First-principles data

Task: estimate the r²SCAN result for Mg4Pt3Au [P4/mmm].
Answer: width of the hyperbolic region 0.00 eV and mean interband ε″ (800–2500 nm) 37

Task: estimate the r²SCAN result for Mg4Ag2Au [R-3m].
Answer: width of the hyperbolic region 0.00 eV and mean interband ε″ (800–2500 nm) 49

Q: What does r²SCAN give for CaScSn6 [P4/mmm]?
A: The width of the hyperbolic region is 0.00 eV and the mean interband ε″ (800–2500 nm) is 75.

Task: estimate the r²SCAN result for Nb3Ru [P4/mmm].
Answer: width of the hyperbolic region 0.00 eV and mean interband ε″ (800–2500 nm) 56